Within kinetic Monte Carlo on the mean of r2SCAN and BEEF-vdW, oxygen on Pd(111), after 1 L of O2 at 450 K is found to have an O coverage of 0.01 ML.
Within r2SCAN meta-GGA, a Σ9(114) grain boundary in Mo, second form, with S in hole 2 is found to have an excess volume of 0.710 Å and a specific GB resistivity γ of 1.290 fΩ m².
oxygen on W(110) was studied in BEEF-vdW (VASP, free layers: 2, k points: 12, layers: 4), where its E_ads(O) at 1/4 ML equals -4.00 eV.
Within r2SCAN (CP2K, on a learned potential's structure, mesh ang: 28, transmission mesh ang: 130), a Σ19(116) grain boundary in Mo with O in hole 1 is found to have a specific GB resistivity γ of 0.903 fΩ m².
S for Si in the film (site 24, with 7 Ti and 2 Si as neighbours) at a contact of amorphous Ti0.50Si0.50 on Si, wide sample 6 was studied in r2SCAN meta-GGA, where its dopant-induced volume change equals -2.80 Å^3, its energy remaining after the dopant is removed equals 0.00081 eV and its magnitude of the residual volume change after removing the dopant equals 0.044 Å^3.
a-Ti0.50(Si,Ge)0.50/Si0.5Ge0.5 contact sample 17 with interstitial As in the film (site 3, neighbors: 3 Ti, 2 Ge, 2 Si) was studied in HSE06 + spin-orbit coupling, where its E_seg relative to the bulk equals -0.84 eV and its electron Schottky barrier shift Δφ_Bn equals 0.153 eV.
Within r2SCAN (VASP, unrelaxed), the In-on-Si defect in atomic layer 3 (site 1, next to 4 Si atoms) of the Si/amorphous Ti0.50Si0.50 junction, sample 11 is found to have an E_seg relative to the bulk of -0.61 eV and an electron Schottky barrier shift Δφ_Bn of 0.237 eV.
a-Ti0.50(Si,Ge)0.50/Si0.5Ge0.5 contact sample #3 with B_Ge at film site #3 (5 Ti + 2 Ge coordination) was studied in a tunnelling model on HSE06 + spin-orbit coupling, where its log₁₀(ρ_c in Ω·cm²) equals -8.74.
As substituting for Si in plane 4 (site 6, 4 Si neighbors) at the a-Ti0.50Si0.50/Si interface, wide sample 6 was studied in r2SCAN (VASP, unrelaxed), where its E_seg relative to the bulk equals -0.39 eV and its electron Schottky barrier shift Δφ_Bn equals -0.415 eV.
Within the mean of r2SCAN and BEEF-vdW, O adsorbed on monolayer Pd on Ir/Rh(111) under +1% strain is found to have an E_ads(O) at 1/4 ML of -1.06 eV, a ΔE_ads(O, 1/4 → 1/2 ML) of -0.35 eV and an energy to exchange the top two layers with adsorbed oxygen of 0.070 eV per atom.
Within HSE06 hybrid DFT, Ge hopping along O-Si⁴⁺-O in amorphous SiO2, model E (around 32: Si-O-Si 120° and 133°) at +1.5% strain is found to have a hop reaction energy (E_FS − E_IS) of 0.340 eV.
the S-on-Si defect in atomic layer 3 (site 2, next to 4 Si atoms) of the Si/amorphous Ni0.50Si0.50 junction, sample 4 was studied in r2SCAN meta-GGA, where its dopant-induced volume change equals 2.15 Å^3, its energy remaining after the dopant is removed equals -4e-05 eV and its magnitude of the residual volume change after removing the dopant equals 0.29 Å^3.
Within HSE06 (VASP, on relaxed structures, arrangements: 3, mesh: 3, test path: True), F hopping along Ge(for Si³⁺)-O-Si³⁺ at a Si(110)/SiO2 interface, model D (across 13: Si-O-Si 137°) with charge -1 is found to have a migration energy of 1.80 eV.
the S-doped Si0.5Ge0.5/a-Ti0.50(Si,Ge)0.50 junction (wide sample 3, dopant on Si site 3 in plane 1, next to 2 Ti + 2 Ge + 1 Si) was studied in r2SCAN (VASP, relaxed), where its E_seg relative to the bulk equals -2.68 eV, its electron Schottky barrier shift Δφ_Bn equals -0.023 eV and its dopant-induced volume change equals 4.00 Å^3.
Within CCSD(T) at the basis limit, Ga(CH3) insertion into H3Si-OCH3 is found to have an activation barrier for insertion of 48.11 kJ/mol and a Δ_rE of -53.24 kJ/mol.
P for Si in the film (site 1, with 3 Ni and 4 Si as neighbours) at a contact of amorphous Ni0.50Si0.50 on Si, sample 2 was studied in r2SCAN meta-GGA, where its dopant-induced volume change equals 5.95 Å^3, its energy remaining after the dopant is removed equals 0.0027 eV and its magnitude of the residual volume change after removing the dopant equals 0.062 Å^3.
P_Ge at the a-Ti0.50(Si,Ge)0.50/Si0.5Ge0.5 contact (plane 1, site 2, 2 Ge + 2 Si neighbours, sample 7) was studied in HSE06 + spin-orbit coupling, where its E_seg relative to the bulk equals -0.66 eV and its electron Schottky barrier shift Δφ_Bn equals -0.515 eV.
Al(SiH3) insertion into H3C-SiH3 was studied in CCSD(T) (PySCF, basis: cc-pwCVTZ, core: correlated), where its singlet–triplet splitting of the attacking species equals 141.36 kJ/mol.
a Σ = 17 (530) boundary in molybdenum was studied in LDA (VASP, on a learned potential's structure, mesh ang: 44), where its GB energy equals 2.018 J/m2.
Within r2SCAN meta-GGA, a Σ3(112) boundary in iridium decorated with interstitial P in void 2 and interstitial C in void 3 is found to have a mean segregation energy ΔE_seg per point defect of -1.51 eV and an excess volume of 1.16 Å.
oxygen on Zr(0001), after 116 L of O2 at 400 K was studied in kinetic Monte Carlo on r2SCAN (VASP), where its O coverage equals 0.82 ML.
Within HSE06 + spin-orbit coupling, sample 4 of Si0.5Ge0.5 contacted by amorphous Ti0.33(Si,Ge)0.67 with the Si atom at site 1 of plane 5 (adjacent to 1 Ge and 3 Si) replaced by Al is found to have an E_seg relative to the bulk of -0.37 eV and an electron Schottky barrier shift Δφ_Bn of 1.017 eV.
oxygen adsorbed on Rh(111) after dosing 10 L O2 at 450 K was studied in kinetic Monte Carlo on r2SCAN (VASP), where its O coverage equals 0.24 ML.
B substituting for Si in atomic layer 2 of the interface between amorphous Ti0.50Si0.50 and Si (site 2, coordinated by 1 Ti and 4 Si, sample 26) was studied in HSE06 (VASP, unrelaxed, k points: 2), where its E_seg relative to the bulk equals -1.23 eV and its electron Schottky barrier shift Δφ_Bn equals 0.210 eV.
Within HSE06 (VASP, on relaxed structures, arrangements: 3, test path: True), Si hopping along O-Si⁴⁺-O at a Si(111)/SiO2 interface, model A (around 12: Si-O-Si 133° and 130°) is found to have a migration energy of 0.0200 eV.
Within the mean of r2SCAN and BEEF-vdW, oxygen on Ru_ML/Re(0001) exposed to 1.5 L O2 at 200 K (remark: a saddle wasn't confirmed) is found to have a differential adsorption energy of atomic oxygen at the coverage reached of -2.24 eV and an E_ads,avg(O) of -2.52 eV.
chemisorbed oxygen on Au/Ag(111) capped with one monolayer of Ag was studied in the mean of r2SCAN and BEEF-vdW, where its E_ads(O) at 1/4 ML equals -0.45 eV, its adsorption-induced work-function shift ΔΦ at θ = 1/4 ML equals 1.07 eV and its energy to exchange the top two layers with adsorbed oxygen equals 0.14 eV per atom.
F hopping along Si³⁺-O-Si³⁺ at a Si(111)/SiO2 interface, model C (across 22: Si-O-Si 136°) at -2.4% strain with charge -1 was studied in HSE06 hybrid DFT, where its formation energy relative to the equally charged host, with the atom's chemical potential taken in crystalline Si equals -2.82 eV.
Within r2SCAN (VASP, relaxed, force limit: 0.02, mesh: 4, spin orbit: False), arsenic diffusion via the Si²⁺–O–Si⁴⁺ bridge (across site 21, ∠Si–O–Si = 148°) in Si(001)/SiO2 interface model A is found to have a migration energy of 1.04 eV.
oxygen adsorbed on Ti(0001) after dosing 1000 L O2 at 250 K was studied in kinetic Monte Carlo on r2SCAN (VASP), where its O coverage equals 1 ML.
SiH2 insertion into H3Si-SiH2Cl was studied in MP2 (Psi4, basis: jun-cc-pV(Q+d)Z), where its Δ_rE equals -243.34 kJ/mol.
Within HSE06 + spin-orbit coupling, sample 10 of Si0.5Ge0.5 contacted by amorphous Ti0.50(Si,Ge)0.50 with the Si atom at site 1 of plane 2 (adjacent to 3 Ge and 1 Si) replaced by In is found to have an E_seg relative to the bulk of -0.86 eV and an electron Schottky barrier shift Δφ_Bn of 0.157 eV.